fluorinated (1̄11)-oriented slab of monoclinic HfO₂ with 18.3 × 10¹⁴ fluorine atoms per cm², ligand transfer F* + SiCl(CH3)3 → Cl* + SiF(CH3)3, which hands Cl to a top Hf atom (originally bonded to 5 F and 3 O), 1.31 nm² cell by r2SCAN+rVV10 (remark: a surface atom is also pulled from its site; the product has a lower form; the starting site has a lower form; the surface is metastable, as it has a lower form) => length of the Cl–Hf bond formed in the reaction, in the product geometry 2.29 Å